PET-OMat-S+D3(BJ) (machine-learned potential) run on ordered GaTe0.5S0.5 (#186), under 1 GPa pressure (remark: without LO-TO splitting) finished: maximum zone-center phonon frequency (no LO-TO splitting) = 309 cm-1
DFT (PBEsol) run on CSi13 (R3m) (remark: without LO-TO splitting) finished: maximum zone-center phonon frequency (no LO-TO splitting) = 722 cm-1
DFT (r2SCAN) run on ordered Hf0.5Zr0.5TiAs (#107) (remark: without LO-TO splitting) finished: maximum zone-center phonon frequency (no LO-TO splitting) = 358 cm-1
DFT (PBEsol) run on ordered Cd0.8Hg0.2S0.8Te0.2 (#44), -2% (001) biaxial strain (remark: without LO-TO splitting) finished: maximum zone-center phonon frequency (no LO-TO splitting) = 281 cm-1